DFT results

formula & space group & functional & states at the Fermi level [per eV per atom] \\
\hline
tetragonal Pd5Ga2Sn & I4/mcm, #140 & DFT (r2SCAN) & 0.34 \\